orthorhombic Na₂LiBa₃SbBi₂ (space group Amm2, orthorhombic) by HSE06 hybrid DFT -> hole effective mass m_h* harmonically averaged over directions 0.226 m0, energy of mixing ΔE_mix (reference states: Na₃Ba₃SbBi₂ and Li₃Ba₃SbBi₂, both in space group P6̄2m) -1.079 meV per atom
orthorhombic ordered In₀.₂Al₀.₈As₀.₂P₀.₈ (space group Imm2, orthorhombic) by HSE06 hybrid DFT -> calculated bandgap energy 1.73 eV